{"compound": "Sr2NiIrO6", "space_group": "P1", "method": "r2SCAN+U", "electron effective mass at 35° from c* [m₀]": 1.5, "electron effective mass at 20° from the normal to the ac plane [m₀]": 1.8, "effective electron mass along a direction 35° from [010] [m₀]": 37}
{"compound": "Na3Ho3SnS8", "space_group": "R-3m", "method": "DFT (r2SCAN)", "conduction-band effective mass parallel to the ab plane [m₀]": 0.27, "effective electron mass in the c direction [m₀]": 1.2}